DFT results

Compound	Symmetry	Functional	Mean free-carrier plasma frequency ω_pl [eV]
Li3Ce3BeB2	P-62m, no. 189	r2SCAN, from the Fermi surface	2.00